Calculated properties

Compound	Symmetry	Case	Functional	Electronic DOS in a window of about ±0.2 eV centered on the Fermi energy [states/eV per atom]
LaCu<sub>3</sub>B	Pm-3m, cubic	in the LaRh<sub>3</sub>B lattice	BLYP	0.575